InBP₂ in P3m1, uniaxial strain ε = +2% along [0001] / revPBE / mean atomic volume 19.0 A^3/atom